First-principles data

BLYP+SOC gives Hf2CrN3 (#71) ((001) biaxial strain, ε = +1.5%) a calculated bandgap of 0.0 eV. HSE12s gives SrCaZn2Si2 (#164) a calculated bandgap of 0.0 eV. r2SCAN predicts that tetragonal zircon bismuth vanadate ((001) biaxial strain, ε = -0.8%) has a calculated bandgap of 2.8 eV. HSE06 gives BaSrCa3Te5 (#8) a calculated bandgap of 2.2 eV. HSE06 gives PdRhIn2 (#123) a calculated bandgap of 0.0 eV. M08-SO predicts that CoPb2I6 (#12) has a calculated bandgap of 4.9 eV. HSE06 gives Cs2Sb2SSe3 (#1) a calculated bandgap of 2.4 eV. PBEsol gives C4Nb7Mo (P3m1) a calculated bandgap of 0.0 eV. DD-PBE0+SOC gives BiP3O4F4 (P1) a calculated bandgap of 4.9 eV. HSE06 predicts that Rb2PdF2Cl2 (Pmm2) has a calculated bandgap of 3.2 eV. PBEsol+SOC gives Ru3Ga (#139) a calculated bandgap of 0.0 eV. r2SCAN predicts that CaSc2ZrO6 (#146) (+1.2% [11-20]/[0001] shear strain) has a calculated bandgap of 4.9 eV.